DFT results

Task: estimate the r²SCAN+D3(BJ) result for the point defect As(S) (next to 2 Sn and 1 Ta) in TaSn₃S₄Se₄ in P2/m (substitution level 1/8).
Answer: near-Fermi-level density of states (DOS, window half-width ≈ 0.4 eV) 0.134 states/eV per atom

Task: estimate the PBEsol+D3(BJ) result for the neutral point defect V(Br) in Ag₂HgBr₂I₂ in P2 (28-atom host supercell) (remark: doubtful: the moment doesn't fit the electron count, so bands are partly filled on this k-mesh).
Answer: net magnetic moment of the simulation cell (spin only) 0.716 μB and highest spin magnetic moment among all atomic sites 0.181 μB

Q: What does DFT-PBEsol give for Ta₃Co₅ in Cmmm?
A: The near-Fermi-level density of states (DOS, window half-width ≈ 0.4 eV) is 0.918 states/eV per atom.

Task: estimate the EAM (force field) result for the (100) facet of Fe₄Pt₄Ni in I4/mmm (t_film = 16.1 Å).
Answer: surface energy γ 2.9 J/m2

Task: estimate the DFT-r2SCAN result for As substituting for Se (site 3 of 5) in Cd6Se5Te in Pm (1 in 10) (remark: doubtful).
Answer: net magnetic moment of the simulation cell (spin only) 0.332 μB and highest spin magnetic moment among all atomic sites 0.093 μB

Q: What does DFT-HSE06 give for the (110) surface of VPt4 in I4/m (4.3 Å film) (remark: doubtful: it includes the strain energy of another functional's geometry)?
A: The surface energy γ is 2.4 J/m2.

Q: What does DFT-PBEsol give for Ca₂RhAl₃ in P6₃/mmc?
A: The lowest optical phonon frequency at Γ (imaginary shown as negative) is 108.1 cm^-1.

Task: estimate the r²SCAN+SOC result for the neutral point defect V(Mo) (site 4 of 5) in TaWMo₅ in I4mm (vs. pure elements, 35 atoms/cell) (remark: doubtful: it includes the strain energy of another functional's geometry).
Answer: formation energy E_f 3.9 eV